When F at the Σ3 (112)[1-10] symmetric tilt grain boundary in bcc W (one solute atom per 0.74 nm²) is calculated with r2SCAN (remark: not checked against measurements), the surface segregation energy from a substitutional site in bulk W, solute at its most stable site on either fracture surface (negative if bound) is -7.18 eV.